{"formula": "monoclinic hafnia", "sg": "#14", "case": "Mg–Nb complex (Mg(Hf)–Nb(Hf)), charge 0, spin 1/2, about C1 symmetry, nucleus: O with 2 Hf at 2.00 to 2.01 Å and 1 Mg at 2.11 Å, 2.72 Å from the atom with the most spin", "xc": "r2SCAN on HSE06 geometries", "remark": "this charge is never the stable one", "¹⁷O C_Q [MHz]": 1.44, "integrated spin magnetization in the atom's Voronoi volume [electrons]": 0.064}
{"formula": "α-Al2O3", "sg": "R-3c", "case": "Ga on Al's site next to Mg on Al's site, charge +1, spin 1, about C1 symmetry, nucleus: O with 4 Al at 1.88 to 2.05 Å, 7.2 Å from the atom with the most spin", "xc": "r2SCAN on HSE06 geometries", "remark": "the sign means little, as η is near 1", "¹⁷O C_Q [MHz]": -1.44}